{"compound": "orthorhombic Ba2Pd2Au", "space_group": "Immm", "method": "r2SCAN", "abs(CQ) for Pd [MHz]": 234, "maximum palladium nuclear quadrupole resonance (NQR) frequency [MHz]": 67.6}
{"compound": "CaAg2RuF8", "space_group": "P2/m", "method": "r2SCAN", "mean Ru spin moment together with the spin it induces in its surroundings [μB]": 2}
{"compound": "Ca3Cu2Zn2P4", "space_group": "P-3m1", "method": "HSE06", "calculated minimum direct energy gap [eV]": 1.13, "calculated fundamental gap including spin–orbit effects [eV]": 0.64}
{"compound": "tetragonal Ta8Ru", "space_group": "I4/mmm", "method": "r2SCAN", "heat of formation [eV atom⁻¹]": -0.15}
{"compound": "orthorhombic Ca2NiSi3", "space_group": "Fmmm", "method": "r2SCAN", "L* value": 71, "CIELAB red-green coordinate a*": -1, "CIELAB b*": 6, "chroma (C*ab)": 7}
{"compound": "orthorhombic Ti6MnCo5", "space_group": "Immm", "method": "r2SCAN", "mean Bader basin volume V_Bader of Ti [Å³]": 9.8, "mean Bader basin volume V_Bader of Mn [Å³]": 16.4, "mean Bader basin volume V_Bader of Co [Å³]": 16.7}
{"compound": "orthorhombic Sc3Mg4Au4", "space_group": "Immm", "method": "r2SCAN", "imaginary part of the dielectric constant due to interband transitions at 3 eV": 8.4, "imaginary part of the dielectric constant due to interband transitions at 5 eV": 6.1}
{"compound": "ScPt12Sn3", "space_group": "P4/mmm", "method": "r2SCAN", "absorptive part ε2 of the interband dielectric function averaged from 800 to 2500 nm": 29}